compound & case & theory & remark & ω$_{harm}$ [cm^-1] \\
\hline
Q³ α-cristobalite SiO$_2$(101) surface (4.9 SiOH nm⁻²) & gain peak (mostly the O-H stretch of hydrogen-bonded OH bonded to Si) in the infrared difference spectrum (after less before, reacting groups only, field normal to the surface, 20 cm-1 line width) of the step Zr-O-H* + HfCl4 → Zr-O-HfCl3* + HCl (earlier: ZrCl4 binds at O-H and loses Cl as HCl, then H2O replaces the grafted group's Cl with OH, releasing HCl (three times)), computational cell 1.6 nm² in area & r2SCAN+rVV10 & such values missed their lab check in r2SCAN+rVV10; the product may have lower forms & 3546 \\